- indium antimonide-I(110) surface, 9.3 Å thick layer: DFT (r2SCAN) avg. NN distance rNN 2.824 Å, slab thickness between the outermost nuclei 7.573 Å, min. internuclear distance 2.811 Å
- tetragonal FeCo7 [P4/mmm, No. 123], Au_Co center (site 2 of 4), doped with 14.3% gold: DFT-LDA density of states N(E) averaged over approximately EF ± 0.4 eV 1.308 states/eV per atom, spin polarisation in the vicinity of the Fermi level -42.73 %, total magnetic moment per cell 11.59 μB, largest atomic spin magnetic moment 2.223 μB